## Si0.59375Ge0.40625/Si on Si(110)
HSE06 + spin-orbit coupling results
conduction-band offset (Si minus Si₀.₅₉₃₇₅Ge₀.₄₀₆₂₅): -0.0952 eV
valence-band offset (Si₀.₅₉₃₇₅Ge₀.₄₀₆₂₅ minus Si): 0.445 eV
calculated band gap of Si₀.₅₉₃₇₅Ge₀.₄₀₆₂₅: 0.772 eV
calculated band gap of Si: 1.12 eV